Simulation summary

rhombohedral calcium iron rhodium oxide Ca₃FeRhO₆ (R-3c, rhombohedral), T = 600 K
functional: r²SCAN+U
frequency at which the normalised accumulated lattice thermal conductivity for 100 nm crystallites reaches 50%: 96 cm-1
frequency at which the normalised accumulated lattice thermal conductivity for 100 nm crystallites reaches 90%: 302 cm-1

rhombohedral manganese tungsten oxide Mn₃WO₆ (R3, rhombohedral), T = 300 K
functional: r²SCAN+U
frequency at which the normalised accumulated lattice thermal conductivity for 100 nm crystallites reaches 50%: 64 cm-1
frequency at which the normalised accumulated lattice thermal conductivity for 100 nm crystallites reaches 90%: 182 cm-1

monoclinic Mg₂TeSe (Cm, monoclinic), T = 300 K
functional: r²SCAN+rVV10
frequency at which the normalised accumulated lattice thermal conductivity for 100 nm crystallites reaches 50%: 54 cm-1
frequency at which the normalised accumulated lattice thermal conductivity for 100 nm crystallites reaches 90%: 100 cm-1

MgGaAlO4 (P4122), at 600 K
functional: r2SCAN
frequency at which the normalised accumulated lattice thermal conductivity for 100 nm crystallites reaches 50%: 106 cm-1
frequency at which the normalised accumulated lattice thermal conductivity for 100 nm crystallites reaches 90%: 300 cm-1

hexagonal germanium selenide, T = 600 K
functional: r²SCAN+rVV10
frequency at which the normalised accumulated lattice thermal conductivity for 100 nm crystallites reaches 50%: 57 cm-1
frequency at which the normalised accumulated lattice thermal conductivity for 100 nm crystallites reaches 90%: 107 cm-1

Ba5(AsO4)3Cl (P63/m), at 300 K
functional: r2SCAN
frequency at which the normalised accumulated lattice thermal conductivity for 100 nm crystallites reaches 50%: 36 cm-1
frequency at which the normalised accumulated lattice thermal conductivity for 100 nm crystallites reaches 90%: 117 cm-1

trigonal PbB₂O₃F₂ (P31m, trigonal), T = 600 K
functional: r2SCAN
frequency at which the normalised accumulated lattice thermal conductivity for 100 nm crystallites reaches 50%: 179 cm-1
frequency at which the normalised accumulated lattice thermal conductivity for 100 nm crystallites reaches 90%: 663 cm-1

K2CaThSe4 (P2/m), at 300 K
functional: r²SCAN+rVV10
frequency at which the normalised accumulated lattice thermal conductivity for 100 nm crystallites reaches 50%: 60 cm-1
frequency at which the normalised accumulated lattice thermal conductivity for 100 nm crystallites reaches 90%: 122 cm-1

GeRuTe (P21/c), at 600 K
functional: r2SCAN
frequency at which the normalised accumulated lattice thermal conductivity for 100 nm crystallites reaches 50%: 87 cm-1
frequency at which the normalised accumulated lattice thermal conductivity for 100 nm crystallites reaches 90%: 165 cm-1

rhombohedral Ba₂La₂CoTe₂O₁₂ (R-3, rhombohedral), T = 600 K
functional: r²SCAN+U
frequency at which the normalised accumulated lattice thermal conductivity for 100 nm crystallites reaches 50%: 52 cm-1
frequency at which the normalised accumulated lattice thermal conductivity for 100 nm crystallites reaches 90%: 204 cm-1

hexagonal barium manganese bismuth oxide Ba₂Mn₂Bi₂O (P6₃/mmc, hexagonal), T = 300 K
functional: r²SCAN+rVV10
frequency at which the normalised accumulated lattice thermal conductivity for 100 nm crystallites reaches 50%: 51 cm-1
frequency at which the normalised accumulated lattice thermal conductivity for 100 nm crystallites reaches 90%: 77 cm-1

cubic Am₂Ge₂O₇ (Fd-3m, cubic), T = 300 K
functional: r2SCAN
frequency at which the normalised accumulated lattice thermal conductivity for 100 nm crystallites reaches 50%: 82 cm-1
frequency at which the normalised accumulated lattice thermal conductivity for 100 nm crystallites reaches 90%: 241 cm-1

chalcopyrite ZnSiSb₂, T = 300 K
functional: r²SCAN+rVV10
frequency at which the normalised accumulated lattice thermal conductivity for 100 nm crystallites reaches 50%: 64 cm-1
frequency at which the normalised accumulated lattice thermal conductivity for 100 nm crystallites reaches 90%: 114 cm-1

monoclinic TiGeTe₆ (C2/m, monoclinic), T = 600 K
functional: r²SCAN+rVV10
frequency at which the normalised accumulated lattice thermal conductivity for 100 nm crystallites reaches 50%: 40 cm-1
frequency at which the normalised accumulated lattice thermal conductivity for 100 nm crystallites reaches 90%: 93 cm-1

tetragonal MgHgSi₂As₄ (I-4, tetragonal), T = 300 K
functional: r2SCAN
frequency at which the normalised accumulated lattice thermal conductivity for 100 nm crystallites reaches 50%: 77 cm-1
frequency at which the normalised accumulated lattice thermal conductivity for 100 nm crystallites reaches 90%: 140 cm-1

YVO3 (P63cm), at 600 K
functional: r²SCAN+U
frequency at which the normalised accumulated lattice thermal conductivity for 100 nm crystallites reaches 50%: 86 cm-1
frequency at which the normalised accumulated lattice thermal conductivity for 100 nm crystallites reaches 90%: 193 cm-1

orthorhombic rubidium manganese selenide Rb₂Mn₃Se₄ (Ibam, orthorhombic), T = 300 K
functional: r²SCAN+rVV10
frequency at which the normalised accumulated lattice thermal conductivity for 100 nm crystallites reaches 50%: 44 cm-1
frequency at which the normalised accumulated lattice thermal conductivity for 100 nm crystallites reaches 90%: 134 cm-1

monoclinic yttrium scandium oxide YSc₃O₆ (P2₁/m, monoclinic), T = 300 K
functional: r2SCAN
frequency at which the normalised accumulated lattice thermal conductivity for 100 nm crystallites reaches 50%: 127 cm-1
frequency at which the normalised accumulated lattice thermal conductivity for 100 nm crystallites reaches 90%: 289 cm-1

monoclinic bismuth chromium selenide BiCrSe₃ (P2₁/m, monoclinic), T = 300 K
functional: r²SCAN+rVV10
frequency at which the normalised accumulated lattice thermal conductivity for 100 nm crystallites reaches 50%: 40 cm-1
frequency at which the normalised accumulated lattice thermal conductivity for 100 nm crystallites reaches 90%: 108 cm-1

δ′-niobium nitride (P6₃/mmc, hexagonal), T = 300 K
functional: r2SCAN
frequency at which the normalised accumulated lattice thermal conductivity for 100 nm crystallites reaches 50%: 193 cm-1
frequency at which the normalised accumulated lattice thermal conductivity for 100 nm crystallites reaches 90%: 262 cm-1

alpha-Y2Si2O7 (P-1), at 300 K
functional: r2SCAN
frequency at which the normalised accumulated lattice thermal conductivity for 100 nm crystallites reaches 50%: 85 cm-1
frequency at which the normalised accumulated lattice thermal conductivity for 100 nm crystallites reaches 90%: 245 cm-1

SrAl2Si2O8 (P-3c1), at 600 K
functional: r2SCAN
frequency at which the normalised accumulated lattice thermal conductivity for 100 nm crystallites reaches 50%: 112 cm-1
frequency at which the normalised accumulated lattice thermal conductivity for 100 nm crystallites reaches 90%: 472 cm-1

tetragonal yttrium thiophosphate (I4₁/acd, tetragonal), T = 600 K
functional: r2SCAN
frequency at which the normalised accumulated lattice thermal conductivity for 100 nm crystallites reaches 50%: 38 cm-1
frequency at which the normalised accumulated lattice thermal conductivity for 100 nm crystallites reaches 90%: 91 cm-1

monoclinic calcium copper zirconium sulfide Ca₂Cu₂ZrS₅ (C2/m, monoclinic), T = 300 K
functional: r2SCAN
frequency at which the normalised accumulated lattice thermal conductivity for 100 nm crystallites reaches 50%: 61 cm-1
frequency at which the normalised accumulated lattice thermal conductivity for 100 nm crystallites reaches 90%: 178 cm-1